Calculated properties

Task: estimate the HSE06 on r²SCAN geometries result for a Ga atom (bonded to 5 O; to 4 O without the defect; 3.36 Å from the defect) at an O vacancy holding one H (charge -1; as H on metal; the missing O was bonded to 3 Ga; nearest metals Ga at 1.4 Å, Ga at 1.9 Å, Ga at 2.0 Å, Ga at 3.2 Å and Ga at 3.5 Å) in non-crystalline In-Ga oxide of metal composition In:Ga = 1:5 (remark: such values missed their lab check; a learned potential made the glass; metals trap two of the electrons, and in HSE06 such forms are almost never as stable as charge +1).
Answer: ⁷¹Ga NMR quadrupolar coupling parameter C_Q -12.9 MHz

Task: estimate the r²SCAN result for a Ga atom (bonded to 5 O; 3.60 Å from the defect) at interstitial H (charge +1; as a hydroxyl; nearest metals Ga at 2.3 Å, Ga at 2.6 Å, Ga at 2.7 Å, Ga at 2.7 Å and Ga at 2.9 Å) in amorphous Ga2O3 (remark: such values missed their lab check; a learned potential made the glass).
Answer: ⁷¹Ga NMR quadrupolar coupling parameter C_Q 17.2 MHz and η_Q 0.70